an O vacancy with added F near the interface of orthorhombic Hf0.5Zr0.5O2(100) on amorphous SiO2, 5.7 Å into the amorphous SiO2 from interface 1 | TASK (remark: one site in one model; shallow levels aren't counted) | stable charge with the Fermi level at the VBM of orthorhombic Hf0.5Zr0.5O2 1 e | stable charge with the Fermi level at the CBM of orthorhombic Hf0.5Zr0.5O2 0.00 e